Computed values

the FePt4Ni3 (100) surface (I4/mmm) (t_film = 3.8 Å) was studied in EAM (force field), where its surface energy equals 2.6 J/m2.
Within HSE03, the LuCuAs2 (100) surface (P4/nmm) (t_film = 3.8 Å) (remark: doubtful) is found to have an electron affinity of 4.4 eV.
Within SevenNet-0 (machine-learned potential), Mg2Zn2CdO5 (Imm2) is found to have a formation energy of -1.8 eV/atom.
the Cs2TlCl5 (100) surface (I4mm) (t_film = 15.4 Å) was studied in HISS+SOC, where its computed band gap equals 4.1 eV.
Within MS0, substitutional W in fcc Co (on 1 of 27 sublattice sites) is found to have a density of states within about 0.4 eV of the Fermi level of 0.674 states/eV per atom, a spin polarisation near the Fermi level of -30.94 % and a largest spin moment on one atom of 1.727 μB.
the Pb7Se6Te (001) surface (C2/m) (t_film = 9.6 Å) was studied in r²SCAN+SOC, where its electron affinity equals 3.9 eV.
The (100) surface of MgHg2Te3 (Cmc21) (20.6 Å film) was studied in HISS, where its computed band gap equals 1.8 eV.
Within HSE06 hybrid DFT, Ba4Sr4Ge4AsSe15 (Cm) is found to have a computed widest gap near the Fermi level of 1.304 eV, a computed gap between filled and empty levels of 0.854 eV and a largest spin moment on one atom of 0.393 μB.
Within r2SCAN meta-GGA, the CsYSnCl6 (11-20) surface (P312) (t_film = 7.2 Å) (remark: doubtful: it includes the strain energy of another functional's geometry) is found to have a surface energy of 0.1 J/m2.
the ZrCuGa (010) surface (Pnma) (t_film = 8.3 Å) was studied in HSE06 hybrid DFT, where its work function equals 4.3 eV.
Within r²SCAN+D3(BJ), the Y2Rh2Zn (010) surface (Immm) (t_film = 8.7 Å) is found to have a density of states within about 0.2 eV of the Fermi level of 0.520 states/eV per atom.
Re replacing Pb in PbO (P4/nmm) (on 1 of 16 sublattice sites) was studied in DFT-LDA (remark: doubtful: the moment doesn't fit the electron count, so bands are partly filled on this k-mesh), where its net spin moment of the cell equals 2.852 μB and its largest spin moment on one atom equals 1.564 μB.
Within r2SCAN meta-GGA, a neutral Te vacancy defect (site 4 of 5) in Mg2Zn4SeTe5 (P3m1) (36-atom host supercell, chemical potentials taken from the elemental phases) is found to have a formation energy of 3.5 eV.
Within GGA-PBEsol, a neutral Mn vacancy defect (site 1 of 2) in NbMn2 (P63/mmc) (in the niobium-rich limit, using a cell of 36 atoms) is found to have a formation energy of 2.4 eV.
Within PET-OMAD-S (machine-learned potential), Be2ZnSe3 (Cc) is found to have a formation energy of -0.8 eV/atom.
A free-standing 2D crystal of MoVS3Se was studied in MGGAC (remark: doubtful), where its work function equals 6.3 eV.
Within PBEsol+DMFT, SrTcO3 (C2/m) is found to have a computed band gap of 0.7 eV.
Within r2SCAN meta-GGA, Pd9AgSn2 (P4/mmm) is found to have a density of states within about 0.4 eV of the Fermi level of 0.718 states/eV per atom.
the CaRhN (110) surface (P4/mmm) (t_film = 5.0 Å) was studied in r²SCAN+SOC, where its surface energy equals 0.8 J/m2.
the AgGa4Al3 (010) surface (C2/m) (t_film = 5.8 Å) was studied in GGA-PBEsol (remark: doubtful: the cells may differ in a second way, such as a distortion that only some of them made, so their differences needn't come from the stated change), where its surface energy equals 0.8 J/m2.
Within GGA-PBEsol, the (10-10) surface of SrPd2Al (P63/mmc) (11.3 Å film) is found to have a surface energy of 1.4 J/m2.
Within r²SCAN+rVV10, a neutral Cd vacancy defect in a sheet of CdI2 (36-atom simulation cell) is found to have a net spin moment of the cell of 1.988 μB and a largest spin moment on one atom of 0.170 μB.
A neutral Ga-on-As antisite (site 4 of 4) in Ga7P2As4Sb (Cm) (42-atom cell) was studied in r2SCAN meta-GGA, where its computed gap between filled and empty levels equals 0.000 eV.
A (100) film of CrB (about 9 Å thick, with Mo for the outermost Cr) was studied in GGA-PBEsol, where its mean distance to the nearest neighbour equals 1.947 Å, its height between the outermost atoms equals 7.404 Å and its distance from a replaced site to the nearest atom of the rest of the film equals 2.186 Å.